- orthorhombic C<sub>3</sub>Ti<sub>2</sub>V (Immm, No. 71): phonons alone in r2SCAN, at 300 K electron MFP at 300 K (r²SCAN, incl. SOC correction if any) 4.6 nm, electron-phonon resistivity ρ<sub>e</sub>-ph at T = 300 K 27.41 μΩ·cm
- orthorhombic NPTi<sub>3</sub> (Cmcm, No. 63): phonons alone in r2SCAN, at 300 K electron MFP at 300 K (r²SCAN, incl. SOC correction if any) 6.5 nm, electron-phonon resistivity ρ<sub>e</sub>-ph at T = 300 K 32.39 μΩ·cm
- hexagonal Bi<sub>2</sub>PtZr<sub>6</sub> (P-62m, No. 189): the Boltzmann equation for a metal (on r2SCAN's electron-phonon coupling, with PBEsol's spin-orbit correction) electron MFP at 300 K (r²SCAN, incl. SOC correction if any) 4.0 nm, r2SCAN electron-phonon resistivity at 300 K, SOC-corrected where applicable 52.65 μΩ·cm, r2SCAN square-wire resistivity ρ (w = 8 nm, T = 300 K, any SOC correction included) 26.7 μΩ·cm, Drude relaxation time at 300 K (r2SCAN, with any spin-orbit correction) 9.5 fs, resistivity anisotropy ρ<sub>max</sub>/ρ<sub>min</sub> 7.09, phonon contribution to the resistivity at T = 300 K along the best-conducting axis 22.50 μΩ·cm
- orthorhombic Pt<sub>3</sub>Sr<sub>2</sub> (Cmce, No. 64): the Boltzmann equation for a metal (on r2SCAN's electron-phonon coupling, with PBEsol's spin-orbit correction) electron MFP at 300 K (r²SCAN, incl. SOC correction if any) 13.8 nm, r2SCAN electron-phonon resistivity at 300 K, SOC-corrected where applicable 24.01 μΩ·cm, r2SCAN square-wire resistivity ρ (w = 8 nm, T = 300 K, any SOC correction included) 28.4 μΩ·cm, Drude relaxation time at 300 K (r2SCAN, with any spin-orbit correction) 24.3 fs, resistivity anisotropy ρ<sub>max</sub>/ρ<sub>min</sub> 3.56, phonon contribution to the resistivity at T = 300 K along the best-conducting axis 14.43 μΩ·cm